{"formula": "PrCoNi₃C", "sg": "P6/mmm", "xc": "GGA-PBE", "lattice constant a [Å]": 5.117, "lattice constant c [Å]": 6.809}
{"formula": "LaAgSTe", "sg": "P2₁/c", "case": "+0.8% isotropic strain within the (010) plane", "xc": "GGA-PBE", "lattice constant a [Å]": 6.769, "lattice constant b [Å]": 7.825, "lattice constant c [Å]": 7.853, "density [g/cm³]": 6.515, "mean distance to the nearest neighbour [Å]": 2.699, "shortest distance from La to its first shell of neighbours [Å]": 2.957}